Simulation summary

* a-InGaZnO$_{4}$ at a low density of 5.53 g/cm³, Zn atom (neighbours O at 1.90, 1.94 and 2.23 Å; H at 1.60 Å; nearest metal Zn at 2.84 Å; 1.6 Å from the defect) at interstitial H (charge -1; as H on metal; nearest metals Zn at 1.6 Å, Zn at 2.0 Å, Zn at 2.6 Å, Ga at 3.1 Å and Ga at 3.2 Å): r²SCAN (remark: such values missed their lab check; a learned potential made the glass; usually not the lowest form at this charge) ⁶⁷Zn quadrupole coupling constant (C_Q) 37.4 MHz, η$_{Q}$ 0.46
* reaction CH$_{3}$NC(CH$_{3}$)NCH$_{2}$* + O* → CH$_{3}$NC(CH$_{3}$)NCH* + OH* on the Ir(111) surface: RPBE//rev-vdW-DF2 (remark: not checked against measurements) Δ$_{r}$E for separately adsorbed species 0.36 eV
* transition state in the aqueous cleavage of the Si-H bond of SiH(SiH3)2-H (a cluster model of silicon) by HF with HCl, 3 further explicit waters, etchant at 1 mol/L, its parts already together, direct path with no adduct; at this point: Si-F forms, Si-H breaks and 3 H transfers: ωB97M-V/SMD//B3LYP-D4 bond order (Wiberg) of the Si–H linkage to the departing fragment 0.43, intrinsic atomic orbital (IAO) charge on the Si center 0.51 e, intrinsic atomic orbital (IAO) charge of the departing hydrogen -0.26 e, Wiberg bond index of the forming Si–F bond 0.36
* α-cristobalite SiO2(101) with 4.9 single silanols per nm², etch step (*O)3Si(SH) + HF(g) + H2O(g) → (*O)2SiF(SH) + *OH + H2O(g) (HF breaking the Si-O back bond, with H2O as the proton's relay), 1.63 nm² cell: HSE06-D3(BJ)//r2SCAN+rVV10 (remark: r2SCAN+rVV10 missed its lab check on barriers) activation energy from the adsorbed state 1.51 eV, E(TS) − E(separated reactants) 0.20 eV, E$_{a}$,rev (from adsorbed products) 0.19 eV